{"compound": "PbScAgO4", "space_group": "I-4", "method": "DFT (PBEsol)", "remark": "doubtful: it relaxed to a cell whose proportions differ from the given one's by over 8%", "CBM effective mass [m0]": 0.61}
{"compound": "Li4K2AsSb", "space_group": "Pmm2", "method": "HISS", "CBM effective mass [m0]": 0.28}
{"compound": "Na2GaI3", "space_group": "Immm", "method": "DFT (LDA)", "CBM effective mass [m0]": 0.30}
{"compound": "Zn4CdMgSe6", "space_group": "Pmm2", "method": "DFT (PBEsol)", "CBM effective mass [m0]": 0.10}